Computed values

[PBEsol on rescaled r2SCAN geometries] TaN (P-6m2), free-standing 1.07 nm diameter [0001] nanowire, 24 atoms per repeat, as Ta12N12 (remark: functionals differ widely on its moments): density of states at the Fermi level = 0.338 states/(eV atom)
[binary-encounter-Bethe (BEB) theory on Hartree-Fock orbitals with an ωB97M-V threshold] gaseous P(NMe2)2, name: bis(dimethylamido)phosphorus (remark: not checked against measurements): total electron ionization (EI) cross-section maximum = 19.0 Å², E(σ_max) for electron-impact ionization = 73 eV
[RPBE//rev-vdW-DF2] CCCC* → CCC* + C* on Ru(0001) (remark: not checked against measurements): reaction energy with each species adsorbed separately = -0.65 eV
[HSE06 (relaxed in HSE06)] V_O defect in amorphous In-Ga-Zn oxide, In/Ga/Zn = 2/1/1, 171-atom model no. 4, EF = E_CBM, chemical potential from ½O₂ (remark: a learned potential made the glass; not checked against measurements): E_form (q = 0, most stable site) = 2.47 eV
[ωB97M-V//r2SCAN+rVV10] amorphous Si3N4 with 4.3 F and 4.3 NH per nm², reaction HfCl4 → HfCl3* + Cl* (opening one of the surface's Si-N bonds), 1.16 nm² cell (remark: not checked against measurements; its edge-sharing tetrahedra may be unusually reactive; one patch of a glass that a learned potential made; the slab has a lower form): reaction energy from the separated reactants to the adsorbed products = -0.53 eV
[r2SCAN+rVV10//rev-vdW-DF2] step in which adsorbed CCHCH₂CCCH₂CH₂CHO and adsorbed O react to give adsorbed CCHCH₂CCCH₂CH₂CO and adsorbed OH on Ir(211) (remark: the same calculation in rev-vdW-DF2 missed its lab check): activation energy relative to the separately adsorbed reactants = 1.88 eV
[PBE0-D3(BJ)//ωB97X-D3(BJ)] gaseous Ga(acac)2⁻, singlet, rearranged, anion of: bis(acetylacetonato)gallium: Eel(S = 1) − Eel(S = 0) = 0.59 eV
[ωB97M-V without VV10//ωB97X-D3(BJ)] gaseous WF4Cl2, name: dichlorotetrafluorotungsten: dipole moment = 0.00 D
[optB86b-vdW on r2SCAN geometries] TiN (Fm-3m), copper on the nitrogen site (Cu_N) (remark: not checked against measurements): solution energy of Cu relative to bulk Cu and N₂ = 6.19 eV
[RPBE on rescaled r2SCAN geometries] Al (Fm-3m), freestanding (100) thin film (t = 0.4 nm), 2-layer slab at 300 K, current in the [011] direction (remark: not checked against measurements): ballistic electrical conductance per unit width with a rigid -0.2 eV shift of the Fermi level = 8.15 G₀/nm, ballistic electrical conductance per unit width with a rigid -0.1 eV shift of the Fermi level = 8.17 G₀/nm, ballistic electrical conductance per unit width with a rigid +0.1 eV shift of the Fermi level = 8.75 G₀/nm, ballistic electrical conductance per unit width with a rigid +0.2 eV shift of the Fermi level = 9.29 G₀/nm
[DFT (PBEsol)] Zr-substituted polar orthorhombic HfO₂ (50% of cation sites) with plane-by-plane dopant filling of adjacent cation planes normal to the Pca2_1 c axis, Hf₁₆Zr₁₆O₆₄ cell at zero stress, coherent polarization reversal in which polar layers become spacers and vice versa (remark: not checked against measurements): energy offset of the reversed-polarization state from the starting state, without dopant migration = 0.0 meV per formula unit, Ps along c (ΔP/2) = 54.4 μC/cm²
[transition-state theory on HSE06-D3(BJ)//r2SCAN+rVV10] model SiOCH: methylated a-SiO₂, 2.8 Si-CH₃ nm⁻², 1.4 OH nm⁻², reaction OH* + benzotriazole → C6H4N3* + H2O, 1.45 nm² supercell, gas pressure 10 Pa (remark: r2SCAN+rVV10 missed its lab check on sticking probabilities; one patch of a glass that a learned potential made; the slab may have a lower form): log10 of the net rate per site in s⁻¹ at 150 °C, ignoring competing reactions = -8.0, log10 of the net rate per site in s⁻¹ at 250 °C, ignoring competing reactions = -6.8, log10 of the net rate per site in s⁻¹ at 350 °C, ignoring competing reactions = -6.0, log10 of the net rate per site in s⁻¹ at 450 °C, ignoring competing reactions = -5.5
[DFT (PBEsol)] Hf₃Al₃C₅ (P6₃/mmc), cell and coordinates from the r²SCAN meta-GGA: specific Sharvin conductance, (0001) plane = 0.0401 ×10¹⁵ S/m², specific Sharvin conductance, (10-10) plane = 0.291 ×10¹⁵ S/m², specific Sharvin conductance, (11-20) plane = 0.291 ×10¹⁵ S/m², specific Sharvin conductance, (10-11) plane = 0.290 ×10¹⁵ S/m²
[HSE06 on r2SCAN geometries] a-InGaZnO₄ at a low density of 4.75 g/cm³, O atom (bonded to 1 In and 2 Ga at 1.83 to 2.10 Å) (the lower in coupling of 2 such), no defects, quench #6 (remark: such values missed their lab check; a learned potential made the glass): C_Q(¹⁷O) = 4.87 MHz
[LAK on r2SCAN geometries] amorphous InGaZnO_x (In/Ga/Zn molar ratio 2/2/1), O atom (bonded to 1 In, 1 Ga and 2 Zn at 1.87 to 2.33 Å), no defects, quench #6 (remark: such values missed their lab check; a learned potential made the glass): C_Q(¹⁷O) = 3.81 MHz
[HSE06 hybrid DFT] wurtzite-structure ZnO alloyed with Mg at 25% cation-site occupancy, Mg atoms filling entire columns along c, fully relaxed Zn₃₆Mg₁₂O₄₈ supercell (remark: not checked against measurements): vL along c at constant D = 6.75 km/s
[HSE06 hybrid DFT] monoclinic HfO₂, hafnium vacancy (V_Hf), charge +1, spin 1/2, about C1 symmetry, nucleus: Hf with 7 O at 2.04 to 2.22 Å, 2.22 Å from the atom with the most spin (remark: a lower, rearranged state exists; the state is in doubt; the isotropic part lacks core polarization): ¹⁷⁷Hf A-tensor eigenvalue of smallest magnitude = -10.5 MHz, ¹⁷⁷Hf A-tensor eigenvalue of intermediate magnitude = -10.7 MHz, hafnium-177 hyperfine interaction tensor eigenvalue farthest from zero = -12.7 MHz
[RPBE//rev-vdW-DF2] CHCH(C)O* → CHCHO* + C* on Rh(211) (remark: not checked against measurements): reaction energy with each species adsorbed separately = -1.12 eV
[HSE06 hybrid DFT] interstitial N₂ in a-In₂O₃, at a site next to a void, relaxing in charge state 0 to molecular N₂ with one N not bonded to any metal and the other bonded to In at 2.58 Å, Fermi level at the CBM, relative to N₂ gas (remark: a learned potential made the glass; not checked against measurements; without dispersion; one site in one model; includes a lasting rearrangement of the glass): E^f (q = 0) = 1.62 eV
[PBEsol on rescaled r2SCAN geometries] MoP (P-6m2), freestanding (0001) thin film (t = 1.11 nm), conduction along [1-100] at 300 K, ordered array of 5.5 oxygen adatoms per nm² on the upper face of 7 atomic layers ending in molybdenum on both sides (remark: not checked against measurements): ballistic electrical conductance per unit width with a rigid -0.2 eV shift of the Fermi level = 10.1 G₀/nm, ballistic electrical conductance per unit width with a rigid -0.1 eV shift of the Fermi level = 9.70 G₀/nm, ballistic electrical conductance per unit width with a rigid +0.1 eV shift of the Fermi level = 7.12 G₀/nm, ballistic electrical conductance per unit width with a rigid +0.2 eV shift of the Fermi level = 6.98 G₀/nm
[harmonic transition-state theory on RPBE//rev-vdW-DF2] step in which adsorbed CH₃CH₂C(O)CCHC and adsorbed O react to give adsorbed CH₃CHC(O)CCHC and adsorbed OH on Mo(110): log10 k_fwd (s⁻¹ per site, unit coverages) at 200 °C = -0.8, log10 k_fwd (s⁻¹ per site, unit coverages) at 300 °C = 1.5, log10 k_fwd (s⁻¹ per site, unit coverages) at 400 °C = 3.2, log10 of the site-normalized backward rate constant in s⁻¹ at unit coverages, 300 °C = 11.3
[DFT (PBEsol)] diamond cubic Si (Fd-3m), N on Si's site, charge -1, N relaxed off the site (remark: from a small supercell, whose images affect the defect strongly; sensitive to a small gap between the defect's levels): spring constant for stretching between nitrogen and each of the 3 closest silicon atoms adjacent to it or to its initial position = 8.7 eV/Å², k_stretch(N–Si) for the 4th closest Si to N among those adjacent to it or to its initial site = 2.0 eV/Å²
[r2SCAN meta-GGA] amorphous InGaZnO_x (In/Ga/Zn molar ratio 1/3/6), O atom (bonded to 2 In, 1 Ga and 1 Zn; 3.75 Å from the defect) at interstitial H (charge +1; as a hydroxyl; nearest metals Ga at 2.4 Å, In at 2.6 Å, In at 2.6 Å, Zn at 2.7 Å and Zn at 2.9 Å) (remark: such values missed their lab check; a learned potential made the glass): C_Q(¹⁷O) = 5.33 MHz, quadrupolar asymmetry = 0.16
[r2SCAN meta-GGA] Pca2₁ Hf₀.₅Zr₀.₅O₂ with 6.25% Ti on the cation sites, (001) film, in-plane biaxial strain 0%, a single quasi-random Hf₁₅Zr₁₅Ti₂O₆₄ configuration, best (lowest) unconstrained path found for reversing P in 32 f.u. (remark: not checked against measurements): energy barrier for polarization reversal = 35.2 meV per formula unit
[LAK on r2SCAN geometries] amorphous InGaZnO_x (In/Ga/Zn molar ratio 1/2/1), Ga atom (bonded to 4 O at 1.87 to 1.92 Å), no defects, quench #4 (remark: such values missed their lab check; a learned potential made the glass): ⁷¹Ga quadrupolar coupling constant C_Q = -11.9 MHz
[r2SCAN meta-GGA] S_Al substitution at the CSL Σ7 (321)[-111] symmetric tilt boundary in RuAl (CsCl structure), one solute per 1.00 nm² of GB, occupying the most loosely packed Al site (remark: not checked against measurements): E_seg relative to a substitutional site in bulk RuAl (negative if bound) = -0.15 eV
[transition-state theory on r2SCAN+rVV10] amorphous Si₅₂N₅₆H₁₆ (a model of Si-rich SiN:H at 13 at.% H concentration), reaction Si-N + H2O → Si-OH + H-N of one molecule with one Si-N bond, representative scissile bond of 1.71 Å, attacked Si center 4-fold coordinated by N, departing N 3-fold by Si, angled 105° and 117° from that bond (remark: not checked against measurements; the glass is a bond-switching model; the attacked bond doesn't fully break; no tunnelling or back reaction): log10 of the pre-exponential factor in s⁻¹ at 25 °C, including the zero-point contribution = 13.0, common logarithm of the rate constant in s⁻¹ at T = 400 °C, given a molecule neighboring the bond = -2.1, log10(r/s⁻¹) for the per-bond rate r at 400 °C and an equilibrium gas pressure of 1 bar = -5.7, log10 of the pre-exponential factor in s⁻¹ at 400 °C, including the zero-point contribution = 12.1, common logarithm of the rate constant in s⁻¹ at T = 900 °C, given a molecule neighboring the bond = 3.6, log10(r/s⁻¹) for the per-bond rate r at 900 °C and an equilibrium gas pressure of 1 bar = -1.1
[r2SCAN+rVV10 with PBEsol's Born charges and ε∞] rutile TiO₂ with 2 Ti replaced by Zn and 2 oxygen vacancies in a supercell of 8 formula units, configuration: lowest energy found, geometry: stress-free, space group: P1, axes: ideal rutile with a ≤ b, single domain, 0 K, fixed strain (remark: this method missed its lab check; the rutile cell is probably only metastable; the cell is polar, so this may be a frozen ferroelectric's response; undoped rutile TiO2 comes out much too soft): smallest eigenvalue of the static dielectric tensor = 23.9, principal static dielectric constant ε2 (ε1 ≤ ε2 ≤ ε3) = 35.6, maximum principal static relative permittivity = 38.4
[a collision-limit estimate on ωB97M(2)//PBE0-D3(BJ)] gas-phase reaction AgCl(thf) → AgCl + THF, thf: tetrahydrofuran (remark: not checked against measurements): maximum possible log10 k∞ at 200 °C, k∞ in s⁻¹ = 6.3, maximum possible log10 k∞ at 300 °C, k∞ in s⁻¹ = 8.2, maximum possible log10 k∞ at 400 °C, k∞ in s⁻¹ = 9.6
[PBE0-D3(BJ)//ωB97X-D3(BJ)] gas-phase adduct of RhCl(CO)₂ with CH₄ preceding oxidative addition to form RhH(CH₃)Cl(CO)₂, multiplicity: singlet (remark: not checked against measurements): enthalpy relative to the separated reactants at 298 K = -39.4 kJ/mol
[r2SCAN+rVV10] polar orthorhombic (Pca21) Hf0.5Zr0.5O2 with S on 3.12% of the anion sites, stress-free, one quasi-random Hf16Zr16O62S2 cell, single domain, axis 1 the long one and 3 along the polarization as counted from fluorite (remark: not checked against measurements): elastic tensor component C11 = 386 GPa, elastic tensor component C22 = 369 GPa, elastic tensor component C33 = 351 GPa, elastic tensor component C23 = 127 GPa, elastic tensor component C13 = 111 GPa, elastic tensor component C12 = 162 GPa
[scalar-relativistic LDA] free pair of neutral silicon and zirconium atoms, lowest electronic state found, relative to the separated-atom limit (remark: not checked against measurements): interaction potential at an internuclear distance of 0.5 Å = 1103.2 eV, interaction potential at an internuclear distance of 0.6 Å = 617.0 eV, interaction potential at an internuclear distance of 0.7 Å = 376.0 eV, interaction potential at an internuclear distance of 0.8 Å = 244.7 eV, interaction potential at an internuclear distance of 0.9 Å = 163.3 eV, interaction potential at an internuclear distance of 1 Å = 106.6 eV